DFT results

3C-SiC (F-43m), +1% uniaxial strain along [110] by PBE+D3(BJ) (remark: doubtful: the result may have an error that comes from the set-up or the analysis) => electron band mass 0.29 m_0 [expt.: unstrained SiC (3C, F-43m): electron mass 0.32 m_e (conductivity)]
LuBSe3 (R-3c) by DFT (LDA) => compression modulus 66 GPa
TiRu3Al2 (P-3m1) by PET-OMAD-S (machine-learned potential) => arithmetic mean of the Voigt and Reuss shear moduli 93.28 GPa, polycrystalline Young's modulus (Hill) 242.6 GPa, C11 331.7 GPa, C12 138.1 GPa, C13 136.7 GPa, C33 335.5 GPa
hcp Re (P6_3/mmc), +1.5% (10-10) biaxial strain by EAM (force field) (remark: without LO-TO splitting) => ω_max(Γ) 241 cm⁻¹